DFT results

GaN in the flat-layer P6_3/mmc-type hexagonal structure (planarity imposed), with Mg on 25% and Hf on 25% of cation sites, stress-free, one quasi-random Ga24Mg12Hf12N48 cell by r2SCAN+rVV10 (remark: the same calculation in HSE06 missed its lab check) -> computed band gap (counting any defect levels) 1.91 eV
a-InGaZnO4 model prepared by cooling at 270 K/ps, O atom (bonded to 1 In and 2 Ga; 2.61 Å from the defect) at an O vacancy holding one H (charge -1; as H on metal; the missing O was bonded to 2 In and 2 Zn; nearest metals Zn at 1.7 Å, Zn at 1.9 Å, In at 2.7 Å, In at 2.7 Å and Ga at 3.2 Å) by r2SCAN meta-GGA (remark: not checked against measurements; a learned potential made the glass; metals trap two of the electrons, and in HSE06 such forms are almost never as stable as charge +1; includes a lasting rearrangement of the glass; without the cell's charged background, about 0.2 eV higher per unit of positive charge; with the core hole its sign may differ) -> initial-state O 1s binding energy relative to the average for oxygen in the defect-free film 0.01 eV, initial-state O 1s core-level binding energy shift relative to the same atom in the defect-free structure -0.02 eV
pair of neutral F and Pb atoms in vacuum, lowest electronic state found, spin-unrestricted by scalar-relativistic r2SCAN -> number of excess majority-spin electrons at a distance of 1.3 Å 1, number of excess majority-spin electrons at a distance of 1.4 Å 1, number of excess majority-spin electrons at a distance of 1.5 Å 1, number of excess majority-spin electrons at a distance of 1.6 Å 1, number of excess majority-spin electrons at a distance of 1.8 Å 1
reaction Rh(CH2CHCH)* → Rh* + CH2CHCH* on Si-terminated MnP-type RhSi(011) (axes b < a < c) by r2SCAN+rVV10//rev-vdW-DF2 (remark: the same calculation in rev-vdW-DF2 missed its lab check; DFT didn't follow the whole path) -> activation energy from the adsorbed reactant 0.46 eV
unsupported 5-cation-layer HfO2 (112) slab cleaved from the tetragonal P42/nmc phase, indexed on a 3.6 × 3.6 × 5.2 Å cell, bare, held to its symmetry by HSE06 on r2SCAN+rVV10 geometries (remark: not checked against measurements; keeps its phase only while its symmetry is held; the k-mesh can miss a band edge) -> E_vac − E_CBM(bulk) averaged over both faces 1.10 eV
α-quartz SiO2 (P3221), Ga on Si's site, net spin 2 μB at charge +1 and 1 μB at charge 0, in a metastable form at charge 0 by r2SCAN meta-GGA (remark: one charge would lose its carrier to a band) -> configuration coordinate displacement ΔQ for the +1/0 transition 0.63 amu^½ Å, peak atomic displacement for the +1/0 charge-state pair 0.03 angstrom
electron-induced heterolysis AlH(OSiH3) → AlH⁺ + SiH3O⁻ in the gas phase by r2SCAN-D4//ωB97X-D3(BJ) (remark: not checked against measurements) -> 0 K thermochemical limit for the reaction 9.38 eV
bare (001) face of TiSi2 in the C54 structure (Strukturbericht notation), MoCl5 adsorbed on a full inhibitor layer of butylphosphonic acid (bound by BuPO3H2 → PC4H10O3* + H*; 3.8 per nm²), 1.57 nm² cell by r2SCAN+rVV10 (remark: the adsorbed precursor is ionized, so this holds only at about one per cell; the slab has a lower form) -> d_min(Cl_molecule–H_inhibitor) 2.04 angstrom, vertical position of the precursor's Mo atom relative to the topmost non-hydrogen atom of the unperturbed layer, positive above -1.0 angstrom, total Bader charge of the adsorbed molecule -0.82 e
amorphous mixed oxide of indium, gallium and zinc in the atomic proportions 5:1:3, O atom (bonded to 1 In, 1 Ga and 2 Zn; 3.40 Å from the defect) at an O vacancy (charge +2; the missing O was bonded to 3 In and 1 Ga; nearest metals In at 2.3 Å, In at 2.3 Å, Ga at 2.5 Å, In at 2.6 Å and In at 3.4 Å) by LAK on r2SCAN geometries (remark: such values missed their lab check; a learned potential made the glass) -> ¹⁷O quadrupolar coupling constant C_Q 3.41 MHz
Si(100)-(2×1), with one H on each dimer atom, reaction TiBr4 → TiBr3* + Br* (opening one of the surface's Si-Si bonds), 1.18 nm² cell, gas at 10 Pa by transition-state theory on r2SCAN+rVV10 (remark: this method missed its lab check on sticking probabilities; with estimated vibrations) -> log10 of the pre-exponential factor for the reaction from the adsorbed state in s⁻¹ at 250 °C 12.1, log10[k(250 °C)/s⁻¹] for the adsorbed precursor state reacting -1.2
amorphous mixed oxide of indium, gallium and zinc in the atomic proportions 1:3:6, Ga atom (neighbours O at 1.84, 1.88 and 1.93 Å; H at 1.56 Å; nearest metal Zn at 3.02 Å; 1.56 Å from the defect) at an O vacancy holding one H (charge -1; as H on metal; the missing O was bonded to 2 Ga and 2 Zn; nearest metals Ga at 1.8 Å, Ga at 2.2 Å, Zn at 2.4 Å, Zn at 2.6 Å and Zn at 2.9 Å) by r2SCAN ΔSCF (remark: not checked against measurements; a learned potential made the glass; metals trap two of the electrons, and in HSE06 such forms are almost never as stable as charge +1; without the cell's charged background, about 0.2 eV higher per unit of positive charge) -> Ga 2p XPS binding energy shift vs. the mean over Ga atoms in the defect-free film 0.22 eV
PtBa (P63/mmc), r2SCAN structure by PBEsol + Boltzmann transport with a constant mean free path (remark: the same calculation in r2SCAN missed its lab check; a component's sign depends on the scattering that is assumed) -> ordinary low-field Hall coefficient RH for B ∥ a at 295 K (negative for electrons) -10.7 ×10⁻¹⁰ m³/C, ordinary part of the weak-field Hall coefficient at 295 K for H//c (RH < 0 if electron-like) 11.7 ×10⁻¹⁰ m³/C, direction-averaged ordinary low-field Hall coefficient RH at 295 K (negative for electrons) -3.26 ×10⁻¹⁰ m³/C